Calculated properties

hybrid DFT (HSE06) gives the (110) surface of MgZrRhIn [F-43m] (9.3 Å film) a work function of 3.8 eV.
DFT-LDA gives the (110) facet of ZrPt5Zn4 intermetallic [P4/mmm] (8.2 Å film) a work function of 4.5 eV.
DFT (PBEsol) gives the (101) facet of RuAl2 intermetallic [I4/mmm] (11.7 Å film) (remark: doubtful) a work function of 4.3 eV.
DFT (PBEsol) predicts that the (110) facet of NbNi2Al intermetallic [P4/mmm] (17.6 Å film) has a work function of 4.5 eV.
DFT (r2SCAN) gives the (110) facet of MgCo5Ga4 intermetallic [P4/mmm] (8.1 Å film) (remark: doubtful) a work function of 4.5 eV.
r²SCAN+SOC predicts that the (100) facet of strontium yttrium selenide (SrY4Se5) [C2/m] (11.8 Å film) has a work function of 3.2 eV.
DFT (r2SCAN) gives the (100) facet of Ta2Co intermetallic [I4/mcm] (12.1 Å film) a work function of 3.6 eV.
vdW-DF-C09 gives the (10-11) facet of Ag5Al2 intermetallic [R-3m] (12.5 Å film) a work function of 4.3 eV.
DFT (PBEsol) predicts that a film with its surfaces parallel to the (0001) planes of CrPd3Cu3 intermetallic (about 11 Å thick (on the ordered crystal's own axes), with V for the outermost Cr) has a work function of 5.0 eV.
DFT (r2SCAN) predicts that the (101) facet of hafnium tungsten silicide (Hf2WSi2) [P4/mbm] (13.0 Å film) has a work function of 3.8 eV.
hybrid DFT (HSE06) predicts that the (001) surface of ScAu2Si [Cmcm] (10.4 Å film) has a work function of 4.8 eV.
DFT (r2SCAN) predicts that the (100) facet of Co4Cu intermetallic [I4/m] (8.2 Å film) has a work function of 4.1 eV.
hybrid DFT (HSE06) predicts that the (11-20) facet of yttrium nickel telluride (Y2Ni2Te) [P-6m2] (6.0 Å film) has a work function of 3.5 eV.
BEEF-vdW predicts that the (101) facet of Sr4Zn intermetallic [I4/m] (7.5 Å film) has a work function of 2.6 eV.
hybrid DFT (HSE06) predicts that the (10-10) surface of Ca3Pd2In3Ge [P-62m] (19.7 Å film) has a work function of 3.0 eV.
DFT (r2SCAN) predicts that the (110) surface of ZrNiCuAl [F-43m] (6.5 Å film) has a work function of 4.1 eV.